{"formula": "Zr8O3N9", "sg": "R-3", "xc": "r²SCAN", "mass per unit volume [g cm⁻³]": 5.74, "E_hull (compound itself excluded from the hull) [meV/atom]": 75, "E_coh per atom [eV/atom]": 7.01, "N(EF) [per eV per atom]": 0.36}
{"formula": "BaGeB2O6", "sg": "I4/m", "xc": "r2SCAN+rVV10", "mass per unit volume [g cm⁻³]": 4.84, "E_hull (compound itself excluded from the hull) [meV/atom]": 89, "E_coh per atom [eV/atom]": 6.12}
{"formula": "CaAg2SiS4", "sg": "I222, #23", "xc": "r2SCAN+rVV10", "mass per unit volume [g cm⁻³]": 4.11, "E_hull (compound itself excluded from the hull) [meV/atom]": 27, "E_coh per atom [eV/atom]": 4.17}
{"formula": "Cs2BeSiTe4", "sg": "C2, #5", "xc": "r²SCAN", "mass per unit volume [g cm⁻³]": 4.25, "E_hull (compound itself excluded from the hull) [meV/atom]": 1, "E_coh per atom [eV/atom]": 3.12}
{"formula": "Co3CuGa4", "sg": "Im-3m, #229", "xc": "r2SCAN+rVV10", "mass per unit volume [g cm⁻³]": 9.06, "E_hull (compound itself excluded from the hull) [meV/atom]": 49, "E_coh per atom [eV/atom]": 4.05, "N(EF) [per eV per atom]": 0.31}
{"formula": "CuZn2InO4", "sg": "P-3m1, #164", "xc": "r²SCAN", "mass per unit volume [g cm⁻³]": 6.11, "E_hull (compound itself excluded from the hull) [meV/atom]": 0, "E_coh per atom [eV/atom]": 4.07}
{"formula": "LiCu3", "sg": "Pmmn, #59", "xc": "r²SCAN", "mass per unit volume [g cm⁻³]": 7.05, "E_hull (compound itself excluded from the hull) [meV/atom]": 33, "E_coh per atom [eV/atom]": 3.31, "N(EF) [per eV per atom]": 0.29}
{"formula": "cubic LaAlO3", "sg": "Pm-3m", "xc": "r²SCAN", "mass per unit volume [g cm⁻³]": 6.54, "E_coh per atom [eV/atom]": 6.82, "experiment": "LaAlO3 (perovskite, R-3c): density = 6.532 g/cm³ (from unit-cell volume)"}
{"formula": "K2PtC2", "sg": "P-3m1, #164", "xc": "r²SCAN", "mass per unit volume [g cm⁻³]": 4.16, "E_hull (compound itself excluded from the hull) [meV/atom]": -56, "E_coh per atom [eV/atom]": 4.70}
{"formula": "SeO2", "sg": "Pm, #6", "xc": "r2SCAN+rVV10", "mass per unit volume [g cm⁻³]": 3.93, "E_coh per atom [eV/atom]": 3.50, "experiment": "SeO2 (selenolite, tetragonal, P42/mbc): density = 4.161 g/cm³ (299 K, X-ray diffraction)"}
{"formula": "Co2OsGe2As4", "sg": "P21/c, #14", "xc": "r²SCAN", "mass per unit volume [g cm⁻³]": 8.81, "E_hull (compound itself excluded from the hull) [meV/atom]": 68, "E_coh per atom [eV/atom]": 4.23, "N(EF) [per eV per atom]": 0.18}
{"formula": "EuHf17(CN2)9N17F", "sg": "P3m1, #156", "xc": "r²SCAN", "mass per unit volume [g cm⁻³]": 8.07, "E_hull (compound itself excluded from the hull) [meV/atom]": 38, "E_coh per atom [eV/atom]": 6.83}